Relaxed structures from a DFT study of the reaction SiCl4(g) + H* → SiCl3* + HCl(g) (exchange with a surface group; the two bonds swap partners) at a surface Ge atom on H-covered Ge(001)-2×1

They can include metastable forms and reference structures, such as a clean host or a free molecule. Learned potentials proposed many of the starting structures, and made any amorphous part.

A slab (Cl3Ge112H47Si), relaxed in r2SCAN+rVV10 with the first 64 atoms held:
163
Lattice="16.001 0 0 0 16.001 0 0 0 25" pbc="T T F"
H 2 0.829 6
H 6 0.829 6
H 10.001 0.829 6
H 14.001 0.829 6
H 2 3.171 6
H 6 3.171 6
H 10.001 3.171 6
H 14.001 3.171 6
H 2 4.829 6
H 6 4.829 6
H 10.001 4.829 6
H 14.001 4.829 6
H 2 7.171 6
H 6 7.171 6
H 10.001 7.171 6
H 14.001 7.171 6
H 2 8.83 6
H 6 8.83 6
H 10.001 8.83 6
H 14.001 8.83 6
H 2 11.172 6
H 6 11.172 6
H 10.001 11.172 6
H 14.001 11.172 6
H 2 12.83 6
H 6 12.83 6
H 10.001 12.83 6
H 14.001 12.83 6
H 2 15.172 6
H 6 15.172 6
H 10.001 15.172 6
H 14.001 15.172 6
Ge 2 2 7
Ge 6 2 7
Ge 10.001 2 7
Ge 14.001 2 7
Ge 2 6 7
Ge 6 6 7
Ge 10.001 6 7
Ge 14.001 6 7
Ge 2 10.001 7
Ge 6 10.001 7
Ge 10.001 10.001 7
Ge 14.001 10.001 7
Ge 2 14.001 7
Ge 6 14.001 7
Ge 10.001 14.001 7
Ge 14.001 14.001 7
Ge 0 2 8.414
Ge 4 2 8.414
Ge 8.001 2 8.414
Ge 12.001 2 8.414
Ge 0 6 8.414
Ge 4 6 8.414
Ge 8.001 6 8.414
Ge 12.001 6 8.414
Ge 0 10.001 8.414
Ge 4 10.001 8.414
Ge 8.001 10.001 8.414
Ge 12.001 10.001 8.414
Ge 0 14.001 8.414
Ge 4 14.001 8.414
Ge 8.001 14.001 8.414
Ge 12.001 14.001 8.414
Ge 4.032 0 9.822
Ge 7.969 0 9.822
Ge 12.034 0 9.821
Ge 15.972 0 9.822
Ge 4.029 4 9.822
Ge 7.967 4.001 9.823
Ge 12.033 4 9.821
Ge 15.969 4.001 9.824
Ge 4.03 8 9.823
Ge 7.967 8.001 9.823
Ge 12.033 8 9.822
Ge 15.971 8.001 9.824
Ge 4.029 12.001 9.822
Ge 7.967 12 9.823
Ge 12.034 12.001 9.82
Ge 15.97 12 9.824
Ge 10.003 0 11.145
Ge 10.002 3.997 11.146
Ge 10 8 11.147
Ge 10.003 12.005 11.144
Ge 2.001 0 11.151
Ge 2 4.001 11.152
Ge 2 8 11.154
Ge 2 11.999 11.152
Ge 6 0 11.321
Ge 14.003 0 11.319
Ge 5.996 3.999 11.32
Ge 13.999 4.001 11.322
Ge 5.998 8.001 11.322
Ge 14 8 11.321
Ge 5.996 12.002 11.32
Ge 14 12 11.322
Ge 2.001 2 12.514
Ge 10.004 1.998 12.509
Ge 2.001 6 12.517
Ge 10.003 5.998 12.507
Ge 2.002 10 12.519
Ge 10.006 10.004 12.504
Ge 2.002 14 12.514
Ge 10.004 14.003 12.509
Ge 5.999 2 12.783
Ge 14.003 1.999 12.782
Ge 5.987 5.999 12.783
Ge 13.998 6.002 12.785
Ge 5.988 10.002 12.783
Ge 13.999 9.999 12.785
Ge 5.999 14.001 12.783
Ge 14.004 14.002 12.782
Ge 8.116 10.02 14.05
Ge 0.119 2 14.074
Ge 3.882 2.001 14.076
Ge 8.121 1.999 14.065
Ge 11.885 1.998 14.069
Ge 0.115 5.998 14.072
Ge 3.878 6.003 14.086
Ge 8.113 5.982 14.054
Ge 11.876 5.998 14.077
Ge 0.116 10.002 14.073
Ge 3.879 9.996 14.089
Ge 11.878 10.003 14.076
Ge 0.119 14 14.073
Ge 3.882 13.999 14.076
Ge 8.121 14.003 14.066
Ge 11.886 14.003 14.069
Ge 0.753 -0.001 15.334
Ge 3.248 -0.001 15.335
Ge 8.754 0.001 15.33
Ge 11.249 0 15.332
Ge 0.751 4 15.336
Ge 3.248 3.999 15.341
Ge 8.757 3.992 15.333
Ge 11.249 3.995 15.332
Ge 0.742 8 15.331
Ge 3.234 7.998 15.348
Ge 8.737 8.002 15.294
Ge 11.24 8.001 15.344
Ge 0.751 12.001 15.336
Ge 3.248 12.001 15.342
Ge 8.758 12.008 15.332
Ge 11.25 12.006 15.332
H 0.216 -0.001 16.776
H 3.783 0 16.777
H 8.216 0 16.771
H 11.784 0 16.774
H 0.212 3.998 16.776
H 3.781 3.997 16.783
H 8.23 3.974 16.775
H 11.784 3.998 16.774
H 0.2 7.999 16.77
H 3.739 7.995 16.797
H 11.743 8.003 16.797
H 0.211 12.001 16.776
H 3.781 12.006 16.785
H 8.232 12.021 16.773
H 11.784 12.005 16.774
Si 7.608 8.026 17.382
Cl 6.35 9.65 17.495
Cl 6.412 6.366 17.581
Cl 8.867 8.096 18.993
